Calculations on B2 HfRu (space group Pm-3m) (+3% uniaxial strain along [111], other dimensions held) with DFT-PBEsol (remark: without LO-TO splitting) yield a top optical phonon of 164 cm-1.
Calculations on ordered Sc$_2$Se$_{1.5}$Te$_{1.5}$ (space group #166) with SCAN+rVV10 yield a calculated band gap of 0.6 eV.
With DFT-r2SCAN, we obtain for Mn$_3$Co$_3$Ni$_2$ (space group #71) (remark: doubtful; without LO-TO splitting) a top optical phonon of 308 cm-1.
With HSE06+D3(BJ), we obtain for C$_{16}$H$_8$N$_2$ (space group #2) (remark: doubtful: the cell isn't fully relaxed) a lowest optical phonon at the zone centre (negative if imaginary) of 45.44 cm⁻¹.
Calculations on CsGdO$_2$ (space group #194) with SOGGA yield a volume of 18 Å³/atom.
Calculations on C$_{10}$H$_4$Br$_4$N$_2$ (space group #9) with r2SCAN+D3(BJ) (remark: without LO-TO splitting) yield a top optical phonon of 3211 cm-1.
Calculations on GaI$_2$ (space group #8) with DSH yield a calculated smallest direct gap of 3.821 eV.
With WC, we obtain for TcCuF$_6$ (space group #148) (remark: doubtful: the average over energy may be far from the value at the Fermi level itself, and can even change the other way) a density of states within about 0.2 eV of the Fermi level of 1.528 states/eV per atom.
With DFT-PBEsol, we obtain for Cr$_2$Ru$_3$Sn (space group #123) a density of 10.45 g/cm³, a mean distance to the nearest neighbour of 2.580 Å, a lattice constant a of 2.884 Å, a lattice constant c of 10.05 Å and a mean distance from the Sn site to its 14 nearest neighbours of 2.937 Å.
With DFT-r2SCAN, we obtain for NiGe$_2$ (space group #139) a density of states within about 0.2 eV of the Fermi level of 0.565 states/eV per atom, a mean Fermi velocity of 5.692 10⁵ m/s and an energy relative to the C2/m structure of 303.6 meV/atom.
With PET-MAD-S 1.6 (machine-learned potential), we obtain for ordered In$_{0.8}$Al$_{0.2}$P$_{0.4}$Sb$_{0.6}$ (space group #44) a lowest optical phonon at the zone centre (negative if imaginary) of 34.58 cm⁻¹.
Calculations on LiOsP$_2$O$_6$ (space group #160) with DFT-PBEsol yield a net moment of 0.3 μB/atom.